ordered In0.5Al0.5As (Pna21, no. 33) by hybrid DFT (HSE06) => calculated band-gap energy 1.60 eV
ZnSeF6 (R-3) by r2SCAN+rVV10 => V/N 12.4 Å³/atom